First-principles data

We ran GGA-PBEsol on monoclinic nickel tungstate (remark: of the electrons alone, at long wavelengths) and found that its index of refraction is 3.19 and its optical birefringence is 0.307.
When the Hf-Rh compound HfRh (Pm-3m) is calculated with r2SCAN+D3, the site-resolved spin magnetic moment of Rh is 0.00 Bohr magnetons.